Simulation summary

Task: estimate the HSE06 result for a vacant Al site adjacent to Si replacing Al in wurtzite AlN (space group P6<sub>3</sub>mc, hexagonal) (spin magnetic moments of 2 and 3 μB in charge states +2 and +1, respectively, metastable in charge state +2) (remark: may be a broken-symmetry spin state; the spin is unsure; the pair isn't bound at some charges).
Answer: double donor level (+/2+) above E<sub>v</sub> 0.21 eV and double donor level (+/2+) below E<sub>c</sub> 5.38 eV

Task: estimate the PBEsol on r²SCAN geometries result for an interstitial Y atom in organosilicate glass (SiCOH) with one methyl per three Si atoms (ensemble mean over amorphous models, lowest-energy site in each) (remark: not checked against measurements; the glass is a bond-switching model).
Answer: double donor level (+/2+) above E<sub>v</sub> 1.28 eV and donor level (0/+) above E<sub>v</sub> 4.37 eV